We ran r2SCAN on InGaPAs (space group Pm) (2 + 2 superlattice) and found that its theoretical band gap is 0.58 eV.

When HfSTe (space group P3m1, #156) is calculated with LDA, the density of states within about 0.4 eV of the Fermi level is 0.247 states/eV per atom.

We ran PBEsol on NbPdSi3Ti2V (space group Pmm2, #25) (1:1 superlattice) and found that its formation energy is -0.54 eV per atom.

When CoCuIn (space group P3m1, #156) is calculated with SevenNet-0 (machine-learned potential), the volume is 14.9 Å³ per atom.

When As2CdMg2 (space group P-4m2, #115) is calculated with PET-OMat-S (machine-learned potential), the formation energy is -0.36 eV per atom.

We ran HSE03 on a nanosheet of CdCl2 (cadmium(II) chloride) (180°-twisted bilayer with Cl directly above non-interfacial Cl) and found that its theoretical smallest direct gap is 4.926 eV.

When AlBi2O6Ru (space group R3, #146) (2:2 superlattice) is calculated with r2SCAN, the volume is 11.9 Å³ per atom.

When L10 FeNi is calculated with RPBE, the density of states within about 0.4 eV of the Fermi level is 0.735 states/eV per atom, the spin polarisation near the Fermi level is -42.47 % and the largest spin moment on one atom is 2.658 μB. Experimentally, Fe0.5Ni0.5 (alloy, Fm-3m) has an ordered moment of 2.6 μB (for Fe, neutron diffraction and magnetometry).

We ran PBE on N2WZr (space group P-3m1, #164) and found that its density is 11.23 g/cm³, its mean distance to the nearest neighbour is 2.229 Å, its lattice constant a is 2.953 Å, its lattice constant c is 5.930 Å and its mean distance from Zr to its 6 nearest neighbours is 2.325 Å.

When a nanosheet of GaTe (gallium(II) telluride) is calculated with r2SCAN, the theoretical smallest direct gap is 2.417 eV.

When BrClLa2Te2 (space group P21/c, #14) (2:2 superlattice) is calculated with MACE-MPA-0 (machine-learned potential), the formation energy is -1.97 eV per atom.

When FeTeS (space group Pmn21) is calculated with PBEsol (remark: doubtful), the formation energy is -0.36 eV per atom.

We ran optB88-vdW on a sheet of InGaSeTe (remark: doubtful: it includes the strain energy of another functional's geometry) and found that its formation energy is -0.35 eV per atom.

We ran PBEsol on CsRbSe (space group P4/nmm, #129) (1:1 superlattice) and found that its formation energy is -1.07 eV per atom.

When HfTiZr2N4 (space group P-6m2) (3 + 3 superlattice) is calculated with PBE, the volume is 11.4 Å³ per atom.

When BaCdBiF (space group P4/nmm) is calculated with PBE (remark: doubtful: the gap is so narrow that the bands may be inverted), the electron effective mass is 0.17 electron masses.

When AgAuNbSc2Ta (space group Cm, #8) (1:1 superlattice) is calculated with SevenNet-0 (machine-learned potential), the volume is 19.6 Å³ per atom.

When IrPt (space group R-3m) (1 + 1 superlattice) is calculated with PW91, the density of states within about 0.4 eV of the Fermi level is 1.374 states/eV per atom.

When AlInGa2N2As2 (space group Pmm2) (1 + 1 superlattice) is calculated with MACE-MPA-0 (machine-learned potential) (remark: doubtful: it relaxed to a cell whose proportions differ from the given one's by over 8%), the bulk modulus is 81 GPa.

When a nanosheet of InS (indium monosulfide) (bilayer, 180° twist, S on top of S) is calculated with PBE+D3(BJ), the lattice constant a is 3.857 Å, the mean distance to the nearest neighbour is 2.529 Å, the height between the outermost atoms is 13.98 Å and the spacing of the two layers' centres is 8.794 Å.

We ran PBE on Hf5Nb2Ti5 (space group Pc, #7) (2:2 superlattice) and found that its mean distance from Ti to its 12 nearest neighbours is 3.018 Å and its mean distance from Hf to its 12 nearest neighbours is 3.112 Å.

We ran HSE06@PBE on a nanosheet of GaInS2 (bilayer, parallel stacking, S over S) and found that its theoretical band gap is 2.37 eV.

When Ta2Mo2CN (space group P2/m) is calculated with PBEsol, the formation energy is -0.56 eV per atom.

We ran vdW-DF-cx on ScInGaAlO6 (space group R3) (2 + 2 superlattice) (remark: doubtful: it includes the strain energy of another functional's geometry) and found that its formation energy is -2.63 eV per atom.